Calculated properties

Formula, Symmetry, Method, Remark, "Theoretical excess of the least direct gap over the band gap by G0W0, before the exciton [eV]"
orthorhombic BaMg2O3, Immm, G₀W₀@r2SCAN, -, 0.22
Th(SeO3)(SeO4), P21/c, G₀W₀@r2SCAN, -, 0.02
trigonal SrCd2Cl6, P-31m, G₀W₀@r2SCAN, -, 0.28
monoclinic YSc3O6, P2_1/m, G₀W₀@r2SCAN, -, 0.00
cubic ordered ZnSe0.75S0.25, P-43m, G₀W₀@r2SCAN, -, 0.00
monoclinic CsDy(C2O4)(SO4)·H2O, P2_1/c, G₀W₀@r2SCAN, 4f levels left out, 0.00
Cs2Mo3O10, C2/c, G₀W₀@r2SCAN, -, 0.07
hexagonal CsSc(SeO3)2, P6_3, G₀W₀@r2SCAN, -, 0.06